Compound & System & Functional & Remark & μ_Ca in the PAW sphere at defect charge state q = 0 [Bohr magnetons] \\
\hline
orthorhombic tantalum(V) nitride & Ca-for-Ta substitution, substitutional on Wyckoff letter c (multiplicity 4), nitrogen coordination number 6, mean neighbour distance 2.08 Å & DFT-r2SCAN & a lower state may be missing; this charge state isn't settled & 0.00 \\